Calculated properties

RPBE ΔSCF on r2SCAN+rVV10 geometries gives a Si atom (bonded to 3 H and N) of intact adsorbed SiH3(NMe2) on adsorbate-free CoSi2(111) cut to expose an intact Si-Co-Si sandwich layer (surface coverage 0.91 nm⁻²) (remark: not checked against measurements; at best metastable, as a reacted form is lower) a core-level Si 2p3/2 binding-energy shift (relative to Si bonded to 3 H and N in gaseous SiH3(NMe2), after adding the adsorbate-free surface's work function) of -0.32 eV. CCSD(T) with a fixed core hole on r2SCAN+rVV10 geometries gives a Si atom (bonded to 3 H and C) of gaseous methylsilane (SiH3Me) (isolated molecule) a core-level Si 2p3/2 binding-energy shift (relative to Si bonded to 4 H in gaseous SiH4) of -0.43 eV. HSE06 ΔSCF on r2SCAN+rVV10 geometries gives a Si atom (bonded to H and 3 Cl, and to 2 O of the surface) of intact adsorbed SiHCl3 on (-111)-oriented monoclinic ZrO2 after surface hydroxylation (4.5 × 10¹⁴ OH/cm² in bridging sites) (surface coverage 0.75 nm⁻²) (remark: not checked against measurements; at best metastable, as a reacted form is lower; a bond of the surface opens) a core-level Si 2p3/2 binding-energy shift (relative to Si bonded to H and 3 Cl in gaseous SiHCl3) of -2.65 eV. r2SCAN ΔSCF on r2SCAN+rVV10 geometries predicts that a Si atom (in Cl2Si; bonded to 2 Cl, and to 3 Pt of the surface) of reacted Si2Cl6 (split into Cl3Si (on Pt), Cl2Si (on Pt) and Cl (on Pt)) on bare Pt(111) (coverage 0.94 per nm²) (remark: not checked against measurements; other products may be lower) has a core-level Si 2p3/2 binding-energy shift (relative to Si bonded to 3 Cl and Si in gaseous Si2Cl6, after adding the adsorbate-free surface's work function) of -2.67 eV, an initial-state part of the Si 2p3/2 shift (relative to Si bonded to 3 Cl and Si in gaseous Si2Cl6, after adding the adsorbate-free surface's work function) of -0.06 eV and a final-state (screening) part of the Si 2p3/2 shift (relative to Si bonded to 3 Cl and Si in gaseous Si2Cl6, after adding the adsorbate-free surface's work function) of -2.61 eV. RPBE ΔSCF on r2SCAN+rVV10 geometries predicts that a Si atom (bonded to 2 H and 2 N) of intact adsorbed SiH2(NEt2)2 on bare Ir(111) surface (surface coverage 0.63 nm⁻²) (remark: not checked against measurements; at best metastable, as a reacted form is lower; a charge-transfer final state, so the main line may lie higher) has a core-level Si 2p3/2 binding-energy shift (relative to Si bonded to 2 H and 2 N in gaseous SiH2(NEt2)2, after adding the adsorbate-free surface's work function) of 0.12 eV. PBEsol ΔSCF on r2SCAN+rVV10 geometries predicts that a Si atom (bonded to 3 Cl and Si, and to Ge of the surface) of intact adsorbed Si2Cl6 on bare Ge(100) in the p(2×2) buckled-dimer reconstruction (surface coverage 0.78 nm⁻²) (remark: not checked against measurements; at best metastable, as a reacted form is lower) has a core-level Si 2p3/2 binding-energy shift (relative to Si bonded to 3 Cl and Si in gaseous Si2Cl6) of -2.74 eV. r2SCAN ΔSCF on r2SCAN+rVV10 geometries gives a Si atom (bonded to 3 Cl and Si, and to O of the surface) of intact adsorbed Si2Cl6 on (0001) surface of β-Si3N4 with OH and NH coverages of 6.0 and 6.0 nm⁻² (surface coverage 0.67 nm⁻²) (remark: not checked against measurements; the surface is metastable, as it has a lower form; partly dissociated, with a bond stretched by over 18%; a bond of the surface opens) a core-level Si 2p3/2 binding-energy shift (relative to Si bonded to 3 Cl and Si in gaseous Si2Cl6) of -0.99 eV, an initial-state part of the Si 2p3/2 shift (relative to Si bonded to 3 Cl and Si in gaseous Si2Cl6) of -0.04 eV and a final-state (screening) part of the Si 2p3/2 shift (relative to Si bonded to 3 Cl and Si in gaseous Si2Cl6) of -0.95 eV. HSE06 ΔSCF on r2SCAN+rVV10 geometries predicts that a Si atom (in a molecule with no bond to the surface; bonded to 3 O and C) of intact adsorbed Si(nPr)(OMe)3 on (101) surface of α-cristobalite SiO2 bearing 2.4 trimethylsiloxy and 2.4 OH groups per square nanometer (surface coverage 0.61 nm⁻²) (remark: not checked against measurements; one of several forms of this termination) has a core-level Si 2p3/2 binding-energy shift (relative to Si bonded to 3 O and C in gaseous Si(nPr)(OMe)3) of -0.29 eV.